Calculated properties

At the HSE06 ΔSCF on r²SCAN+rVV10 geometries level, an N atom (bonded to 2 C and Si) of intact adsorbed SiMe2(NMe2)2 on α-cristobalite SiO<sub>2</sub>(101) at a surface fluorine coverage of 4.9 nm⁻² (adsorbate coverage of 0.61 per nm²) (remark: its lab check passed, but had no case like this) shows a BE(N 1s) relative to E<sub>vac</sub> of the surface prior to adsorption (single-line experimental calibration) of 404.92 eV.
At the HSE06 level, a gallium–titanium defect pair (GaZr–TiZr) in monoclinic ZrO<sub>2</sub> (P2<sub>1</sub>/c) (charge 0, spin 1/2, about C1 symmetry, nucleus: O with 1 Ti at 2.08 Å and 3 Zr at 2.19 to 2.38 Å, 2.47 Å from the atom with the most spin) (remark: a lower, rearranged state exists) shows an a<sub>iso</sub>(¹⁷O) of -22.0 MHz, an electron–nuclear dipolar coupling constant T for ¹⁷O (A∥ = A<sub>iso</sub> + 2T) of -12.3 MHz, a site spin magnetisation (Voronoi-cell integration) of 0.070 electrons, a s-projected spin magnetization within the atom's PAW sphere of 0.003 electrons and a PAW-sphere p spin population of the atom of 0.063 electrons.
According to optB86b-vdW on r²SCAN geometries, La in solid solution in ZrB<sub>2</sub> (P6/mmm) (element-rich limits at μ<sub>i</sub> = μ<sub>i</sub>(pure element) or where a vacancy formation energy reaches zero, other compounds neglected) (remark: the same calculation in r2SCAN missed its lab check; may not be converged with the cell's size; this route is in doubt) has an equilibrium activation energy Q for diffusion via Zr vacancies in the Zr-rich limit, measured from its lowest-energy site of 11.15 eV and an equilibrium activation energy for diffusion by the Zr vacancy mechanism, relative to its most stable site (B-rich limit) of 7.99 eV.
According to HSE06-D3//r²SCAN+rVV10, trisilylamine adsorbed on bare wurtzite ZnO(10-10) (molecular adsorption, coverage 0.75 nm⁻²) (remark: not checked against measurements; at best metastable, as a reacted form is lower in r2SCAN+rVV10) has a ΔE<sub>ads</sub> (negative means binding) of -1.41 eV.